Calculated properties

r²SCAN predicts that the Vac_O–Zn_Sn complex in rutile SnO₂ (P4₂/mnm) (defect charge of 0) (remark: such values missed their lab check, which had only other elements) has an initial-state Sn 3d binding-energy shift from the perfect crystal (one atom 2.7 Å from the defect's centre) of 0.48 eV, an initial-state Sn 3d binding-energy shift from the perfect crystal (one atom 3.2 Å from the defect's centre) of 0.62 eV and an initial-state Sn 3d binding-energy shift from the perfect crystal (one atom 3.9 Å from the defect's centre) of -0.48 eV.